{"compound": "tetragonal HfFePd6", "space_group": "P4/mmm, no. 123", "system": "-1.6% biaxial strain in the (001) plane", "method": "PBEsol+DMFT", "largest long-lived d-shell local moment in the paramagnetic state [Bohr magnetons]": 3.004, "largest instantaneous d-shell magnetic moment [Bohr magnetons]": 3.106}
{"compound": "L12 Mn3Ge", "space_group": "Pm-3m, no. 221", "method": "PBEsol+DMFT", "largest long-lived d-shell local moment in the paramagnetic state [Bohr magnetons]": 2.844, "largest instantaneous d-shell magnetic moment [Bohr magnetons]": 3.205}
{"compound": "triclinic ordered CuSn0.5Si0.5F6", "space_group": "P-1, no. 2", "method": "PBEsol+DMFT", "largest long-lived d-shell local moment in the paramagnetic state [Bohr magnetons]": 0.970, "largest instantaneous d-shell magnetic moment [Bohr magnetons]": 0.987}
{"compound": "cubic Mn4N", "space_group": "Pm-3m, no. 221", "method": "PBEsol+DMFT", "largest long-lived d-shell local moment in the paramagnetic state [Bohr magnetons]": 3.010, "largest instantaneous d-shell magnetic moment [Bohr magnetons]": 3.364}
{"compound": "A15 V3Si", "space_group": "Pm-3n", "method": "PBEsol+DMFT", "largest long-lived d-shell local moment in the paramagnetic state [Bohr magnetons]": 0.287, "largest instantaneous d-shell magnetic moment [Bohr magnetons]": 1.868, "ratio of the quasiparticle effective mass to the band mass": 1.292}
{"compound": "CrPt4Au3", "space_group": "I4/mmm", "method": "PBEsol+DMFT", "largest long-lived d-shell local moment in the paramagnetic state [Bohr magnetons]": 3.653, "largest instantaneous d-shell magnetic moment [Bohr magnetons]": 3.860}
{"compound": "orthorhombic LaFeO3", "space_group": "Imma, no. 74", "system": "+1.6% biaxial strain in the (001) plane", "method": "PBEsol+DMFT", "largest long-lived d-shell local moment in the paramagnetic state [Bohr magnetons]": 4.654, "largest instantaneous d-shell magnetic moment [Bohr magnetons]": 4.685}
{"compound": "Y3Ru2In", "space_group": "P4/mmm", "system": "+1% uniaxial strain along [100]", "method": "PBEsol+DMFT", "largest long-lived d-shell local moment in the paramagnetic state [Bohr magnetons]": 0.068, "largest instantaneous d-shell magnetic moment [Bohr magnetons]": 1.458, "ratio of the quasiparticle effective mass to the band mass": 1.080}
{"compound": "VMnIrNi", "space_group": "Pmmm", "system": "on the lattice of VMnIrRh", "method": "PBEsol+DMFT", "largest long-lived d-shell local moment in the paramagnetic state [Bohr magnetons]": 2.370, "largest instantaneous d-shell magnetic moment [Bohr magnetons]": 2.951}
{"compound": "monoclinic Mo2As3", "space_group": "C2/m, no. 12", "method": "PBEsol+DMFT", "largest long-lived d-shell local moment in the paramagnetic state [Bohr magnetons]": 0.121, "largest instantaneous d-shell magnetic moment [Bohr magnetons]": 1.759, "ratio of the quasiparticle effective mass to the band mass": 1.097}
{"compound": "tetragonal MnLi2SiTe4", "space_group": "I-42m, no. 121", "method": "PBEsol+DMFT", "largest long-lived d-shell local moment in the paramagnetic state [Bohr magnetons]": 4.779, "largest instantaneous d-shell magnetic moment [Bohr magnetons]": 4.803}
{"compound": "monoclinic VSn3S3Se5", "space_group": "Pm, no. 6", "method": "PBEsol+DMFT", "largest long-lived d-shell local moment in the paramagnetic state [Bohr magnetons]": 0.935, "largest instantaneous d-shell magnetic moment [Bohr magnetons]": 1.921, "ratio of the quasiparticle effective mass to the band mass": 1.778}